DFT results

the reaction Ru(EtCp)(dmpd)* → Ru(cyclo[C(CHCH3)CHCHCHCH])(dmpd)* + H* on Ru(0001) precovered with 5.0 H per nm² (1.59 nm² cell, dmpd: 2,4-dimethylpentadienyl) was studied in RPBE//rev-vdW-DF2 (remark: the search may have missed a lower arrangement of the layer), where its energy of the transition state less that on the clean surface, both relative to the gas equals 0.11 eV.

Within r²SCAN+rVV10//rev-vdW-DF2, the reaction Mo((CH3)3CN)2(N(CH3)2)2* → Mo((CH3)3CN)(N(CH3)2)2* + (CH3)3CN* on Mo(110) precovered with 9.1 NH per nm² (surface cell area 1.75 nm²) (remark: the same calculation in rev-vdW-DF2 missed its lab check on clean surfaces' barriers; the layer rearranges into a higher form than its reference, and a lower one may exist; it binds differently on the clean surface) is found to have an energy of the transition state less that on the clean surface, both relative to the gas of 4.46 eV.